Simulation summary

According to r2SCAN, CsTlSe (P63mc) (remark: without LO-TO splitting) has a top zone-centre optical mode of 141 cm-1.